[r²SCAN] Ta3CrSe8, nanosheet: work function = 4.80 eV
[GGA-PBEsol] TiSSe, nanosheet: work function = 5.49 eV
[LDA] GeSSe, nanosheet (remark: doubtful): work function = 6.00 eV
[GGA-PBE] ordered FeS0.5Se0.5, nanosheet, +3% uniaxial strain along a shortest lattice vector (remark: doubtful: the k-mesh, or the interpolation on it, may be too coarse): work function = 4.57 eV